Calculated properties

tetragonal Cs₃Cu₂I in P4/mmm by DFT-r2SCAN → formation energy from the elements -0.3 eV atom⁻¹
orthorhombic Rh₁₀SnPb in Cmmm, 2/2 superlattice by DFT-PBEsol → formation energy from the elements 0.0 eV atom⁻¹